DFT results

Crystal  Symmetry  System  Functional  Result
calcium thiocyanate  #15  -  r2SCAN+SOC  energy separation of the spin-split valence bands 0.00 meV; valence-band linear Rashba/Dresselhaus spin-splitting coefficient 0.00 eV Å; conduction-band spin splitting Δc 0.00 meV; linear spin-splitting coefficient of the conduction band 0.00 eV Å
IrF5  C2/c  -  r2SCAN+rVV10  electron effective mass 26.00 m_0
Ag2PbMgF6  #14  -  DFT-r2SCAN  average volume per atom 14.5 Å3/atom
Zr2BeAs  #11  -  DFT-r2SCAN  absorption cross section per unit volume of a small sphere in water from 400 to 700 nm 13 μm²/μm³; absorption cross section per unit volume of a small sphere in water from 700 to 1350 nm 6.3 μm²/μm³
K2Pt(IO3)6  #148  -  DFT-r2SCAN  average volume per atom 15.4 Å3/atom
Rb8CmO6  #2  -  r2SCAN+rVV10  Cm–O nearest-neighbor distance 2.15 Å; closest Rb–O contact distance 2.56 Å
ordered Cs0.5Rb0.5InPb  #99  -  DFT-r2SCAN  K0 15 GPa
Li2SrCdCl6  #15  -  r2SCAN+rVV10  calculated Eg^dir 4.72 eV
Ca3Ag2Au  #123  -  DFT-r2SCAN  (ρλ)_max (worst transport axis) 10.3 ×10⁻¹⁶ Ω m²
Li4Ag4Au  #139  -  DFT-r2SCAN  average volume per atom 16.0 Å3/atom
C12H8CdI2N4O  P21  -  r2SCAN+rVV10  average volume of cadmium atoms by Bader partitioning 19.2 Å³; average volume of carbon atoms by Bader partitioning 9.9 Å³; average volume of oxygen atoms by Bader partitioning 14.3 Å³; average volume of nitrogen atoms by Bader partitioning 14.4 Å³; average volume of hydrogen atoms by Bader partitioning 6.7 Å³; average volume of iodine atoms by Bader partitioning 55.0 Å³
CsPuVI6  #149  -  r2SCAN+U  calculated Eg^dir 1.38 eV; calculated Eg (with SOC) 1.53 eV
LaPd2Zn10  Fmmm  -  DFT-r2SCAN  n(Zn 3d) per atom summed over filled states 10; EF-referenced center of mass of the occupied Zn 3d partial DOS -7.49 eV
Co22B6Sb  #225  recoil-free γ-ray resonance absorption by antimony-121  DFT-r2SCAN  Sb Mössbauer shift δ (w.r.t. InSb) 3.87 mm/s; Sb Mössbauer quadrupole coupling constant e²qQ 0.00 mm/s
HfV2  I4122  -  r2SCAN+SOC  mL(V) with spins along the c direction -0.031 μ_B; vanadium orbital moment m_orb for S ∥ a -0.038 μ_B
K4CeBi3S8  R-3m  -  r2SCAN+rVV10 shifted to the HSE06 gap  ordinary refractive index at 589 nm 2.50; refractive index at 589 nm for light polarized along c 2.29
Mn3Se4  #2  -  DFT-r2SCAN  largest local spin moment inside an integration sphere 4.22 μ_B
RbAgPtBr6  #149  -  DFT-HSE06  calculated Eg^dir 2.18 eV; calculated Eg (with SOC) 2.10 eV; calculated SOC-corrected minimum direct gap 2.18 eV
Y6SnGe2S3  #12  recoil-free γ-ray resonance absorption by tin-119  DFT-r2SCAN  Sn isomer shift δ (vs. CaSnO3 or SnO2) 1.99 mm/s; ΔEQ(Sn) -0.87 mm/s; Vzz(Sn) 10.2 ×10²¹ V/m²; η of the EFG at Sn 0.43
MnFe(PO4)2  Pmc21  -  r2SCAN+U  closest P–O contact distance 1.51 Å; closest Mn–O contact distance 1.86 Å; closest Fe–O contact distance 1.92 Å
Ti2PtCuGa2  #187  -  DFT-r2SCAN  magnetic moment 0.27 μB/atom
Ti4AuGaN2  #187  -  DFT-r2SCAN  Ti 3d partial density of states at the Fermi level per eV per Ti atom 0.86; Au 5d partial density of states at the Fermi level per eV per Au atom 0.16; Ga 4s partial density of states at the Fermi level per eV per Ga atom 0.009; Ga 4p partial density of states at the Fermi level per eV per Ga atom 0.14; N 2p partial density of states at the Fermi level per eV per N atom 0.037
Sc2NiZn  #123  -  DFT-r2SCAN  plasma frequency 4.92 eV; Fermi velocity vF (rms) 5.15 ×10⁵ m/s; ρλ 10.7 ×10⁻¹⁶ Ω m²; min. plasma freq. 4.38 eV; Drude plasma energy (maximum over directions) 5.17 eV; ρ × λ (best axis) 9.85 ×10⁻¹⁶ Ω m²
corundum-type Mg4Nb2O9  -  -  DFT-r2SCAN  electron effective mass 1.70 m_0